Relaxed structures from a DFT study of As on Si's site at the Si core of the Frank partial of vacancy type in SiC (P63mc)

They can include metastable forms and reference structures, such as a clean host or a free molecule. Learned potentials proposed many of the starting structures, and made any amorphous part.

The defect in the dipole's cell (AsC360Si359, charge -1), relaxed in r2SCAN:
720
Lattice="15.9459 -19.0004 0.0069 16.0182 19.0004 0.1043 0 0 12.3107" pbc="T T T"
C 21.252 -8.998 0.05
C 14.195 -6.487 0.045
Si 24.798 -8.042 0.065
C 19.478 -6.549 0.062
Si 15.98 -5.929 0.059
Si 21.231 -5.87 0.065
C 16.028 -4.059 0.087
C 21.247 -4.007 0.079
C 10.708 -3.707 0.061
Si 17.792 -3.436 0.088
Si 12.547 -3.335 0.091
C 17.868 -1.565 0.111
Si 16.129 -0.933 0.129
Si 21.33 -0.892 0.103
C 16.111 0.931 0.148
C 21.235 0.92 0.142
Si 19.52 1.547 0.132
C 8.986 2.864 0.114
C 14.289 3.411 0.142
C 19.488 3.42 0.114
Si 10.732 3.746 0.143
Si 21.255 3.972 0.104
Si 16.031 4.056 0.126
C 10.688 5.605 0.109
Si 7.118 5.746 0.064
C 21.278 5.843 0.091
C 16.01 5.931 0.106
Si 12.459 6.375 0.108
Si 17.774 6.567 0.098
C 7.128 7.654 0.063
C 12.468 8.255 0.091
C 17.769 8.462 0.084
Si 10.661 8.682 0.084
Si 15.994 9.077 0.085
C 10.663 10.565 0.069
C 12.688 -1.51 0.166
Si 10.978 -0.869 0.221
Si 14.382 1.551 0.178
C 11.038 0.919 0.277
Si 9.219 1.023 0.389
Si 6.354 0.229 1.224
C 7.997 -3.319 1.407
Si 4.457 -2.307 1.426
C 4.493 -0.358 1.354
Si 0.793 0.324 1.449
C 16.787 -16.753 1.486
C 18.621 -14.2 1.525
C 13.238 -14.036 1.518
Si 15.034 -13.488 1.524
Si 20.407 -13.519 1.549
C 15.045 -11.569 1.547
C 9.734 -11.097 1.527
Si 13.288 -10.821 1.542
C 7.945 -8.388 1.506
Si 11.513 -8.147 1.541
C 6.165 -5.676 1.481
Si 7.97 -5.226 1.465
C 2.629 -2.903 1.457
C 6.349 2.285 1.48
Si 2.665 2.877 1.478
C 20.403 -11.589 1.574
Si 18.608 -10.997 1.562
C 18.598 -9.097 1.578
C 13.267 -8.928 1.556
C 23.924 -8.748 1.603
Si 16.829 -8.457 1.574
Si 22.117 -8.308 1.594
C 16.842 -6.568 1.595
C 22.115 -6.44 1.604
C 11.519 -6.264 1.555
Si 18.607 -5.937 1.603
Si 13.338 -5.831 1.586
Si 23.861 -5.72 1.605
C 18.644 -4.066 1.623
C 13.396 -3.982 1.625
C 23.837 -3.892 1.608
Si 15.181 -3.416 1.631
Si 20.392 -3.404 1.622
Si 9.816 -3.011 1.603
Si 25.503 -3.049 1.606
C 29.111 -2.932 1.596
C 20.484 -1.548 1.639
As 24.263 -1.106 1.6
C 30.904 -0.305 1.577
C 25.294 0.514 1.563
Si 27.215 0.533 1.585
C 27.372 2.522 1.603
Si 29.19 3.026 1.604
Si 8.037 3.307 1.628
C 22.098 3.352 1.643
Si 23.883 3.791 1.611
C 8.029 5.218 1.615
C 23.937 5.646 1.615
C 18.641 5.93 1.638
Si 25.757 6.001 1.622
Si 9.777 6.097 1.64
Si 15.127 6.536 1.643
Si 20.421 6.498 1.63
C 9.798 7.982 1.625
Si 7.982 8.373 1.605
C 15.123 8.423 1.627
C 20.419 8.386 1.619
Si 23.995 8.718 1.618
Si 13.33 8.942 1.627
Si 18.658 9.072 1.62
C 13.318 10.843 1.612
C 18.642 10.974 1.607
Si 11.51 11.3 1.607
Si 22.203 11.411 1.605
Si 16.86 11.632 1.607
C 11.493 13.219 1.6
C 16.842 13.555 1.594
Si 13.219 14.092 1.597
Si 18.639 14.172 1.585
Si 14.976 16.757 1.58
C 15.273 -1.553 1.668
Si 13.547 -0.914 1.701
Si 18.723 -0.931 1.65
C 13.56 0.927 1.729
C 18.671 0.928 1.67
Si 22.187 1.487 1.688
Si 16.946 1.562 1.682
C 11.676 3.322 1.693
C 16.891 3.44 1.665
Si 13.408 3.99 1.678
Si 18.643 4.051 1.653
C 13.371 5.842 1.65
C 9.947 -1.179 1.79
Si 11.823 1.507 1.79
C 8.761 -0.07 2.038
C 7.281 -0.562 2.608
Si 7.18 -2.512 2.901
Si 3.567 0.304 2.928
C 14.048 -16.691 3.034
Si 15.876 -16.098 3.032
Si 8.847 -7.852 3.045
C 8.832 -5.95 3.022
Si 5.313 -4.95 3.013
C 5.346 -3.004 2.974
C 1.723 -0.325 2.974
C 3.589 2.237 3.008
Si 5.404 2.907 3.029
C 15.918 -14.172 3.058
Si 17.714 -13.556 3.068
Si 12.386 -13.295 3.061
C 17.719 -11.637 3.095
C 12.389 -11.38 3.077
Si 15.943 -10.969 3.09
Si 21.265 -10.886 3.121
Si 10.638 -10.57 3.069
C 15.936 -9.073 3.107
C 21.252 -8.998 3.128
C 10.601 -8.676 3.075
Si 14.178 -8.365 3.101
Si 19.472 -8.436 3.123
Si 24.798 -8.042 3.145
C 14.195 -6.487 3.122
C 19.478 -6.549 3.14
C 24.797 -6.17 3.145
Si 15.98 -5.929 3.137
Si 21.231 -5.87 3.146
Si 10.66 -5.572 3.094
C 10.708 -3.707 3.138
C 26.483 -3.321 3.146
Si 28.168 -2.317 3.135
C 28.084 -0.269 3.125
Si 29.97 0.356 3.122
Si 24.434 1.289 3.124
C 24.713 3.112 3.145
Si 26.545 3.325 3.149
C 5.385 4.871 3.08
Si 7.118 5.746 3.142
C 7.128 7.654 3.141
C 10.663 10.565 3.147
C 21.304 10.844 3.145
C 15.974 10.981 3.149
Si 14.175 11.554 3.148
Si 19.54 11.583 3.143
C 14.147 13.495 3.137
C 19.528 13.505 3.126
Si 15.93 14.188 3.131
C 15.905 16.117 3.118
Si 17.729 16.75 3.1
Si 26.519 -5.27 3.15
C 16.028 -4.059 3.165
C 21.247 -4.006 3.157
Si 17.792 -3.436 3.166
Si 12.547 -3.335 3.168
Si 22.981 -3.337 3.163
C 17.868 -1.565 3.189
C 12.688 -1.51 3.244
C 23.141 -1.441 3.175
Si 16.129 -0.933 3.207
Si 21.33 -0.892 3.177
C 16.111 0.931 3.226
C 21.237 0.92 3.217
Si 19.521 1.547 3.209
C 8.986 2.864 3.192
C 14.289 3.411 3.22
C 19.489 3.42 3.191
Si 10.732 3.746 3.221
Si 21.256 3.971 3.182
Si 16.031 4.056 3.204
C 26.61 5.253 3.159
C 10.688 5.605 3.186
C 21.279 5.842 3.169
C 16.01 5.931 3.184
Si 23.078 6.321 3.157
Si 12.459 6.375 3.186
Si 17.774 6.567 3.175
C 23.078 8.202 3.156
C 12.468 8.255 3.169
C 17.769 8.462 3.161
Si 10.661 8.682 3.162
Si 21.323 8.949 3.156
Si 15.994 9.077 3.163
Si 10.978 -0.869 3.298
Si 14.382 1.551 3.256
C 11.038 0.919 3.355
Si 9.219 1.023 3.466
Si 6.354 0.229 4.302
C 4.493 -0.358 4.432
Si 7.97 -5.226 4.543
C 7.997 -3.319 4.485
C 2.629 -2.903 4.535
Si 4.457 -2.307 4.503
Si 0.792 0.324 4.527
C 16.787 -16.753 4.564
C 18.621 -14.2 4.603
C 13.24 -14.034 4.596
Si 15.034 -13.487 4.602
Si 20.407 -13.519 4.627
C 15.046 -11.568 4.625
C 9.734 -11.097 4.605
Si 18.608 -10.997 4.64
Si 13.288 -10.821 4.62
C 13.267 -8.928 4.634
C 7.945 -8.388 4.584
Si 11.513 -8.147 4.619
C 11.519 -6.264 4.633
C 6.164 -5.676 4.558
C 25.297 0.467 4.641
C 6.349 2.285 4.558
Si 2.665 2.877 4.556
C 20.403 -11.589 4.652
C 18.598 -9.097 4.656
C 23.924 -8.748 4.681
Si 16.829 -8.456 4.652
Si 22.117 -8.307 4.672
C 16.843 -6.568 4.673
C 22.116 -6.44 4.682
Si 18.608 -5.936 4.681
Si 13.338 -5.831 4.663
Si 23.864 -5.714 4.688
C 18.643 -4.065 4.7
C 13.396 -3.982 4.703
C 23.842 -3.896 4.692
Si 15.181 -3.416 4.709
Si 20.393 -3.403 4.702
Si 9.816 -3.011 4.681
Si 25.483 -2.959 4.694
C 29.11 -2.932 4.673
C 15.273 -1.553 4.746
C 20.488 -1.548 4.716
Si 24.231 -1.065 4.703
Si 18.728 -0.932 4.728
C 30.904 -0.306 4.656
Si 27.195 0.532 4.664
C 18.674 0.928 4.748
C 27.377 2.525 4.681
Si 29.19 3.027 4.682
Si 8.037 3.307 4.706
C 16.891 3.439 4.743
C 22.099 3.351 4.72
Si 23.884 3.793 4.692
Si 18.644 4.051 4.731
C 8.029 5.218 4.693
C 23.937 5.647 4.694
C 13.371 5.842 4.728
C 18.641 5.93 4.715
Si 25.757 6.001 4.7
Si 9.777 6.097 4.718
Si 15.127 6.536 4.721
Si 20.421 6.498 4.707
C 9.798 7.982 4.703
Si 7.983 8.373 4.683
C 15.123 8.423 4.705
C 20.419 8.386 4.696
Si 23.995 8.719 4.696
Si 13.33 8.942 4.705
Si 18.658 9.072 4.697
C 13.319 10.843 4.689
C 18.642 10.974 4.685
Si 11.511 11.301 4.685
Si 22.203 11.411 4.682
Si 16.86 11.632 4.685
C 11.495 13.22 4.679
C 16.841 13.555 4.672
Si 13.219 14.094 4.675
Si 18.639 14.172 4.662
Si 14.974 16.758 4.658
Si 13.547 -0.914 4.779
C 13.56 0.927 4.807
Si 22.193 1.484 4.764
Si 16.948 1.561 4.76
C 11.676 3.322 4.771
Si 13.408 3.99 4.756
C 9.947 -1.179 4.867
Si 11.823 1.507 4.868
C 8.761 -0.07 5.116
C 7.281 -0.562 5.686
Si 7.18 -2.512 5.979
Si 3.566 0.304 6.006
C 14.049 -16.691 6.111
Si 15.875 -16.098 6.11
C 15.918 -14.172 6.136
Si 17.714 -13.556 6.146
Si 12.385 -13.296 6.138
Si 10.638 -10.57 6.146
Si 8.847 -7.851 6.123
C 8.832 -5.95 6.099
Si 5.313 -4.95 6.09
C 5.345 -3.004 6.052
C 1.722 -0.325 6.052
C 3.588 2.237 6.085
Si 5.404 2.907 6.106
C 17.72 -11.637 6.173
C 12.389 -11.38 6.155
Si 15.944 -10.969 6.168
Si 21.265 -10.886 6.199
C 15.936 -9.073 6.185
C 21.252 -8.998 6.206
C 10.601 -8.676 6.152
Si 14.178 -8.365 6.179
Si 19.472 -8.435 6.2
Si 24.799 -8.04 6.223
C 14.195 -6.487 6.2
C 19.479 -6.548 6.217
C 24.801 -6.171 6.223
Si 15.98 -5.928 6.214
Si 21.233 -5.865 6.223
Si 10.66 -5.572 6.171
Si 26.519 -5.257 6.226
C 16.028 -4.059 6.243
C 21.25 -4.003 6.235
C 10.708 -3.707 6.216
Si 17.793 -3.436 6.244
Si 12.547 -3.335 6.246
Si 22.986 -3.311 6.23
C 26.491 -3.331 6.222
Si 28.161 -2.321 6.214
C 23.148 -1.424 6.225
C 28.082 -0.269 6.201
Si 29.965 0.355 6.2
Si 24.458 1.267 6.172
C 24.713 3.103 6.221
Si 26.545 3.323 6.225
C 5.385 4.871 6.158
C 26.61 5.253 6.237
Si 7.118 5.746 6.219
C 21.279 5.842 6.247
Si 23.078 6.322 6.235
C 7.128 7.653 6.219
C 23.078 8.202 6.234
C 12.469 8.254 6.247
C 17.769 8.462 6.239
Si 10.661 8.682 6.24
Si 21.323 8.95 6.233
Si 15.994 9.077 6.241
C 10.664 10.564 6.224
C 21.304 10.844 6.223
C 15.974 10.981 6.227
Si 14.175 11.554 6.226
Si 19.54 11.583 6.221
C 14.147 13.495 6.215
C 19.528 13.505 6.204
Si 15.929 14.188 6.209
C 15.905 16.117 6.196
Si 17.728 16.75 6.178
C 17.869 -1.565 6.266
C 12.688 -1.51 6.321
Si 16.13 -0.933 6.284
Si 21.349 -0.898 6.258
C 16.112 0.931 6.303
C 21.243 0.919 6.295
Si 19.526 1.545 6.287
Si 14.382 1.55 6.334
C 8.986 2.864 6.27
C 14.29 3.411 6.298
C 19.489 3.419 6.269
Si 10.732 3.746 6.299
Si 21.256 3.97 6.259
Si 16.032 4.056 6.281
C 10.688 5.605 6.264
C 16.01 5.931 6.261
Si 12.459 6.375 6.264
Si 17.774 6.567 6.253
Si 10.978 -0.869 6.376
C 11.038 0.919 6.433
Si 9.219 1.023 6.544
Si 6.354 0.229 7.379
C 4.493 -0.358 7.509
C 16.787 -16.753 7.642
C 6.164 -5.676 7.636
Si 7.97 -5.226 7.62
C 7.997 -3.319 7.562
C 2.628 -2.903 7.613
Si 4.457 -2.307 7.581
Si 0.791 0.323 7.604
C 6.349 2.285 7.636
Si 2.665 2.877 7.634
C 18.621 -14.201 7.681
C 13.24 -14.034 7.673
Si 15.034 -13.488 7.679
Si 20.407 -13.519 7.704
C 15.046 -11.568 7.702
C 20.403 -11.589 7.729
C 9.733 -11.097 7.682
Si 18.608 -10.997 7.718
Si 13.288 -10.821 7.697
C 18.598 -9.097 7.734
C 13.267 -8.928 7.711
Si 16.829 -8.456 7.73
C 7.945 -8.388 7.662
Si 22.118 -8.306 7.749
Si 11.514 -8.147 7.697
C 11.519 -6.264 7.711
Si 13.338 -5.831 7.741
C 30.902 -0.306 7.733
C 25.295 0.464 7.715
Si 27.193 0.53 7.738
C 16.841 13.555 7.749
Si 18.639 14.172 7.74
Si 14.973 16.758 7.735
C 23.925 -8.749 7.758
C 16.843 -6.567 7.751
C 22.117 -6.44 7.759
Si 18.608 -5.936 7.758
Si 23.864 -5.708 7.761
C 18.643 -4.065 7.778
C 13.396 -3.982 7.781
C 23.842 -3.892 7.764
Si 15.181 -3.416 7.786
Si 20.393 -3.401 7.777
Si 9.816 -3.011 7.758
Si 25.487 -2.957 7.762
C 29.111 -2.932 7.752
C 15.274 -1.553 7.824
C 20.485 -1.546 7.794
Si 24.222 -1.069 7.754
Si 18.729 -0.932 7.805
C 18.674 0.928 7.825
Si 22.191 1.485 7.846
Si 16.949 1.562 7.837
C 27.377 2.524 7.758
Si 29.19 3.027 7.759
Si 8.037 3.307 7.783
C 11.676 3.322 7.848
C 16.891 3.439 7.82
C 22.098 3.35 7.798
Si 23.884 3.788 7.766
Si 13.409 3.99 7.834
Si 18.644 4.05 7.808
C 8.03 5.218 7.77
C 23.937 5.645 7.77
C 13.371 5.842 7.806
C 18.641 5.93 7.793
Si 25.757 6 7.777
Si 9.778 6.097 7.795
Si 15.127 6.536 7.798
Si 20.421 6.498 7.784
C 9.798 7.982 7.781
Si 7.983 8.374 7.76
C 15.123 8.423 7.783
C 20.419 8.386 7.774
Si 23.995 8.719 7.773
Si 13.331 8.942 7.782
Si 18.658 9.072 7.775
C 13.319 10.843 7.767
C 18.642 10.974 7.763
Si 11.511 11.302 7.762
Si 22.203 11.411 7.76
Si 16.859 11.632 7.763
C 11.496 13.218 7.755
Si 13.217 14.094 7.753
C 9.947 -1.179 7.945
Si 13.548 -0.914 7.857
C 13.56 0.927 7.885
Si 11.823 1.507 7.945
C 8.761 -0.07 8.193
C 7.281 -0.562 8.764
C 5.345 -3.004 9.129
Si 7.18 -2.512 9.057
C 1.722 -0.325 9.129
Si 3.566 0.304 9.084
C 14.048 -16.691 9.189
Si 15.875 -16.098 9.187
C 15.918 -14.172 9.214
Si 17.714 -13.556 9.223
Si 12.385 -13.296 9.215
C 12.388 -11.38 9.233
Si 15.944 -10.969 9.245
Si 10.638 -10.57 9.224
C 10.601 -8.676 9.23
Si 8.847 -7.851 9.2
C 8.832 -5.95 9.177
Si 10.66 -5.572 9.249
Si 5.313 -4.95 9.168
Si 24.454 1.267 9.232
C 3.588 2.237 9.163
Si 5.404 2.907 9.184
C 5.385 4.871 9.236
C 17.719 -11.637 9.25
Si 21.265 -10.886 9.276
C 15.936 -9.073 9.263
C 21.252 -8.998 9.283
Si 14.178 -8.365 9.256
Si 19.472 -8.435 9.278
Si 24.799 -8.04 9.298
C 14.195 -6.487 9.278
C 19.479 -6.548 9.295
C 24.801 -6.171 9.298
Si 15.98 -5.928 9.292
Si 21.233 -5.865 9.298
Si 26.519 -5.257 9.298
C 16.028 -4.059 9.32
C 21.249 -4.002 9.312
C 10.708 -3.707 9.294
Si 17.793 -3.436 9.32
Si 12.547 -3.335 9.323
Si 22.986 -3.311 9.298
C 26.491 -3.331 9.299
Si 28.16 -2.321 9.29
C 17.869 -1.565 9.344
C 23.147 -1.424 9.299
Si 21.348 -0.898 9.332
C 28.08 -0.269 9.279
Si 29.964 0.355 9.276
C 8.986 2.864 9.347
C 24.711 3.102 9.297
Si 26.544 3.322 9.3
C 19.488 3.42 9.347
Si 21.255 3.971 9.336
C 26.609 5.252 9.314
C 10.688 5.605 9.342
Si 7.118 5.746 9.297
C 21.278 5.842 9.324
C 16.01 5.931 9.339
Si 23.078 6.321 9.311
Si 12.459 6.375 9.341
Si 17.774 6.567 9.33
C 7.128 7.653 9.296
C 23.078 8.202 9.311
C 12.469 8.254 9.325
C 17.769 8.462 9.317
Si 10.661 8.682 9.317
Si 21.323 8.949 9.311
Si 15.994 9.077 9.318
C 10.664 10.564 9.302
C 21.304 10.844 9.301
C 15.974 10.981 9.304
Si 14.175 11.554 9.303
Si 19.54 11.583 9.299
C 14.147 13.495 9.293
C 19.528 13.505 9.282
Si 15.929 14.188 9.287
C 15.905 16.117 9.274
Si 17.728 16.75 9.256
C 12.688 -1.51 9.399
Si 16.13 -0.933 9.362
C 16.112 0.931 9.381
C 21.239 0.919 9.375
Si 19.524 1.545 9.364
Si 14.382 1.55 9.411
C 14.29 3.411 9.375
Si 10.732 3.746 9.376
Si 16.032 4.056 9.359
Si 10.978 -0.869 9.453
C 11.038 0.919 9.51
Si 9.219 1.023 9.622
Si 6.354 0.229 10.457
C 7.997 -3.319 10.64
C 4.493 -0.358 10.587
C 16.787 -16.753 10.719
C 7.945 -8.388 10.739
C 6.164 -5.676 10.714
Si 7.97 -5.226 10.698
C 2.629 -2.903 10.69
Si 4.457 -2.307 10.659
Si 0.792 0.323 10.681
C 6.349 2.285 10.713
Si 2.665 2.877 10.711
C 18.62 -14.201 10.758
C 13.239 -14.034 10.751
Si 15.034 -13.488 10.757
Si 20.407 -13.519 10.782
C 15.045 -11.568 10.78
C 20.403 -11.589 10.807
C 9.734 -11.097 10.76
Si 18.608 -10.997 10.795
Si 13.288 -10.821 10.775
C 18.598 -9.097 10.811
C 13.267 -8.928 10.789
C 23.924 -8.748 10.835
Si 16.829 -8.456 10.807
Si 22.117 -8.307 10.826
Si 11.513 -8.147 10.774
C 16.843 -6.568 10.828
C 22.116 -6.44 10.836
C 11.519 -6.264 10.788
Si 18.608 -5.936 10.835
Si 13.338 -5.831 10.819
Si 23.863 -5.714 10.833
C 23.842 -3.896 10.835
Si 9.816 -3.011 10.836
Si 25.483 -2.96 10.83
C 29.11 -2.932 10.83
Si 24.23 -1.066 10.807
C 30.903 -0.306 10.81
C 25.29 0.469 10.792
Si 27.192 0.533 10.814
C 27.376 2.525 10.836
Si 29.19 3.027 10.836
Si 23.882 3.791 10.84
C 8.029 5.218 10.848
C 23.936 5.646 10.847
Si 7.983 8.373 10.837
C 13.319 10.843 10.845
C 18.642 10.974 10.84
Si 11.511 11.301 10.839
Si 22.203 11.411 10.838
Si 16.86 11.632 10.84
C 11.495 13.22 10.832
C 16.841 13.555 10.827
Si 13.219 14.094 10.83
Si 18.639 14.172 10.818
Si 14.974 16.758 10.813
C 18.643 -4.065 10.856
C 13.396 -3.982 10.858
Si 15.181 -3.416 10.864
Si 20.393 -3.403 10.852
C 15.273 -1.553 10.901
C 20.488 -1.548 10.873
Si 13.547 -0.914 10.934
Si 18.727 -0.932 10.883
C 18.672 0.928 10.903
Si 22.183 1.487 10.924
Si 16.947 1.561 10.915
Si 8.037 3.307 10.861
C 11.676 3.322 10.926
C 16.891 3.439 10.898
C 22.096 3.352 10.876
Si 13.409 3.99 10.911
Si 18.643 4.051 10.885
C 13.371 5.842 10.883
C 18.641 5.93 10.871
Si 25.757 6 10.854
Si 9.777 6.097 10.873
Si 15.127 6.536 10.876
Si 20.421 6.498 10.862
C 9.798 7.982 10.858
C 15.123 8.423 10.86
C 20.419 8.386 10.852
Si 23.995 8.718 10.851
Si 13.33 8.942 10.86
Si 18.658 9.072 10.853
C 9.948 -1.179 11.023
C 13.56 0.927 10.962
Si 11.823 1.507 11.023
C 8.761 -0.07 11.271
C 7.281 -0.562 11.841
Si 7.18 -2.512 12.134
Si 5.313 -4.95 12.245
C 5.346 -3.004 12.207
C 1.723 -0.325 12.207
Si 3.567 0.304 12.161
C 3.589 2.237 12.241
C 14.048 -16.691 12.267
Si 15.876 -16.098 12.265
C 15.918 -14.172 12.291
Si 17.714 -13.557 12.301
Si 12.385 -13.296 12.293
C 17.719 -11.637 12.328
C 12.388 -11.38 12.31
Si 15.943 -10.969 12.323
Si 10.638 -10.57 12.301
C 15.936 -9.073 12.34
C 10.601 -8.676 12.308
Si 14.178 -8.365 12.334
Si 8.847 -7.852 12.278
C 8.832 -5.95 12.255
Si 10.66 -5.572 12.327
Si 24.432 1.287 12.293
Si 5.404 2.907 12.262
C 5.385 4.871 12.313
Si 17.729 16.75 12.333
Si 21.265 -10.886 12.354
Si 19.472 -8.436 12.355
C 24.797 -6.17 12.376
Si 26.519 -5.271 12.374
Si 22.98 -3.337 12.365
C 26.483 -3.321 12.376
Si 28.168 -2.317 12.369
C 23.14 -1.44 12.352
C 28.081 -0.269 12.356
Si 29.969 0.356 12.353
C 24.712 3.11 12.374
Si 26.544 3.324 12.376
C 26.61 5.252 12.392
Si 23.078 6.321 12.389
C 23.078 8.201 12.389
Si 21.323 8.949 12.389
C 21.304 10.844 12.378
C 15.974 10.981 12.382
Si 14.175 11.554 12.381
Si 19.54 11.583 12.376
C 14.147 13.495 12.37
C 19.528 13.505 12.359
Si 15.93 14.188 12.364
C 15.905 16.116 12.351
